First-principles data

Pd3Al [I4/mcm] was studied in LDA, where its N(E) within ~0.4 eV of E$_F$ equals 0.588 states/eV per atom.
Within HSE06, RbAu$_2$PS$_4$ [No. 23] (using the RbAu$_2$PSe$_4$ cell parameters) is found to have a lowest ω$_{opt}$(Γ) (< 0 if imaginary) of 21.80 cm-1.
barium cobalt gold nitride (Ba$_2$CoAuN) [No. 123] was studied in PBEsol+SOC, where its theoretical E$_{gap}$ equals 0.00 eV.
vanadium silicide (VSi$_2$) [No. 70] (under biaxial strain of -1.5% in the (100) plane) was studied in PBEsol (remark: without LO-TO splitting), where its maximum zone-center phonon frequency (no LO-TO splitting) equals 501 cm-1.
Sb$_2$Ti$_4$O$_{11}$ [No. 12] was studied in SevenNet-0+D3(BJ) (machine-learned potential), where its average volume per atom equals 12.1 Å^3/atom.
AuCu$_2$PS$_4$ [No. 121] was studied in r2SCAN, where its average volume per atom equals 18.3 Å^3/atom.
rubidium silver titanium selenide (Rb$_2$Ag$_2$TiSe$_4$) [No. 21] was studied in rVV10, where its theoretical E$_{gap}$ equals 1.32 eV.
cesium sodium palladium hydride (CsNaPdH$_2$) [No. 160] was studied in PBEsol, where its lowest ω$_{opt}$(Γ) (< 0 if imaginary) equals 37.63 cm-1.
Within PBEsol, TaPd$_5$ intermetallic [No. 65] (under biaxial strain of +1.6% in the (010) plane) (remark: without LO-TO splitting) is found to have a maximum zone-center phonon frequency (no LO-TO splitting) of 213 cm-1.
Within HISS, TaNbBi$_2$ intermetallic [No. 25] (under biaxial strain of +2% in the (010) plane) is found to have a theoretical E$_{gap}$ of 0.00 eV.
Mn$_2$FeAl$_3$ intermetallic [No. 123] (sheared by +4.5% between the [001] and [110] axes) was studied in SevenNet-0 (machine-learned potential), where its lowest ω$_{opt}$(Γ) (< 0 if imaginary) equals 124.4 cm-1.
Pb$_3$Ge$_2$S$_3$Se$_2$ [No. 160] was studied in HSE06 (remark: doubtful: the cells may differ in a second way, such as a distortion that only some of them made, so their differences needn't come from the stated change), where its theoretical direct gap E$_g$,dir equals 0.868 eV.
Within SevenNet-l3i5 (machine-learned potential), SrSnN$_2$O$_8$ [No. 12] (remark: doubtful: the cell is unstable against strain in DFT) is found to have a Hill shear modulus of 28.93 GPa, a Hill-averaged Young's modulus of 76.87 GPa, a Poisson's ratio (Voigt–Reuss–Hill average) of 0.329, a v$_L$ (polycrystal) of 5.327 km/s, a transverse elastic wave velocity in the polycrystal of 2.692 km/s and a Θ$_D$ (elastic) of 386.5 K.
Within PBEsol, calcium platinum phosphide (CaPtP) [No. 194] is found to have a N(E) within ~0.2 eV of E$_F$ of 0.486 states/eV per atom, a Hill shear modulus of 38.82 GPa, a Hill-averaged Young's modulus of 103.2 GPa, an elastic tensor component C$_{11}$ of 212.6 GPa, an elastic tensor component C$_{12}$ of 141.5 GPa and an elastic tensor component C$_{13}$ of 48.98 GPa.
Within HSE06, In$_3$AlSb$_2$As$_2$ [No. 5] is found to have a theoretical direct gap E$_g$,dir of 0.764 eV and a directionally averaged hole effective mass (harmonic mean) of 0.109 mₑ.
HfCoGe2Si2 [R3m] was studied in r2SCAN, where its room-temperature resistivity equals 19.0 μΩ·cm.